First-principles data

the (010) TiMoAl₆ surface [C2/m] (7.6-Å-thick slab) was studied in PET-OMat-S (machine-learned potential), where its E_surf equals 1.74 J/m². Within DFT (LDA), a neutral missing Ge atom (VGe) (site 3 of 3) in Ge₃Si₇ [R3m] (silicon-rich, 30 atoms/cell) (remark: doubtful: it includes the strain energy of another functional's geometry) is found to have a ΔEf of 4.16 eV. Neutral antisite N on the P sublattice (NP) in LiPN₂ [I4̄2d] (periodic cell with 32 atoms) was studied in DFT-PBE, where its mean outward NN displacement Δr around the defect equals -0.145 angstrom and its max. displacement of host atoms equals 0.149 angstrom. Vanadium replacing Sn in Sc₂ZnSnO₆ [R3] (1 out of 4) was studied in DFT-PBEsol, where its cell spin magnetic moment equals 1 μB and its max. atomic spin moment ms equals 0.918 μB. A (001)-oriented film of MgCuAl₂ (approximately 7 Å thick, with Zn on the outermost Al sites) was studied in DFT-PBEsol, where its vacuum work function equals 4.09 eV. PtSi4 [P4/nbm] was studied in DFT-PBE (remark: without LO-TO splitting), where its maximum zone-center phonon frequency (no LO-TO splitting) equals 347 cm-1. the (001) β-FeB surface [Pnma] (7.9-Å-thick slab) was studied in SevenNet-l3i5 (machine-learned potential), where its E_surf equals 2.59 J/m². Within DFT-r2SCAN, the (112̄0) Ga₄AlAs₅ surface [Cm] (4.0-Å-thick slab) is found to have an E_surf of 0.59 J/m². A sheet of InGaSe2 [P-3m1] (2 layers) was studied in PBE+D3(BJ), where its electron band mass equals 0.15 m_0. the (010) MgZnO₂ surface [Cm] (8.1-Å-thick slab) was studied in HSE03, where its E_vac − E_CBM equals 3.04 eV. Within DFT (LDA), a neutral Ge-on-Sn antisite (next to 2 Ge and 2 Sn) in GeSn3 [P2/m] (32-atom cell) is found to have a mean outward NN displacement Δr around the defect of -0.127 angstrom and a max. displacement of host atoms of 0.135 angstrom. Within PW91, the (100) surface of V2RuCoGe2 [Pmn21] (9.4 Å film) (remark: doubtful: it includes the strain energy of another functional's geometry) is found to have an E_surf of 1.64 J/m².